At the HSE06//r²SCAN+rVV10 level, 3/4-ML F-covered AlN(0001) (ML = one F per top Al) after uptake of 4.0 HF per nm² (1.00 nm² cell) (remark: a rebuilt layer, which a real surface needn't reach; the polar slab has an unscreened field) shows an E_HOMO of the slab's top half (vs. vacuum level) of -8.44 eV.

According to r²SCAN+rVV10//rev-vdW-DF2, CH3O adsorbed at Ir(111) with 2.5 nm⁻² of pre-adsorbed Me-amd (1.61 nm² cell, Me-amd: N,N'-dimethylacetamidinate) (remark: the same calculation in rev-vdW-DF2 missed its lab check on clean surfaces) has an E_form (ref. CH4(g), H2O(g), H2(g)) of 1.10 eV.

At the DFT-r2SCAN level, a Hg(Al) center in α-Al2O3 (space group #167) (net spin 2 μB at charge +1 and 1 μB at charge 0) (remark: the carrier changes its orbital on the way; such barriers missed their lab check, and real ones can be far lower) shows a Marcus activation energy for hole capture by the defect in charge state 0 of 0.01 eV.

At the RPBE ΔSCF on r²SCAN+rVV10 geometries level, a surface Ti atom (bonded to 5 N, and to In of the adsorbate; 0.1 Å below the adsorbate-free surface's top heavy atom; one of 2 alike) beside the adsorbed product of the step InMe2* → InMe* + Me* (earlier: InMe3 dissociates at its bond to Me) on bare TiN(100) surface (coverage 0.86 per nm²) (remark: its lab check passed, but had no case like this; the program warned about the relaxation's electronic state; the product may have lower forms) shows a ΔBE(Ti 2p3/2) vs. the substrate peak of -0.05 eV.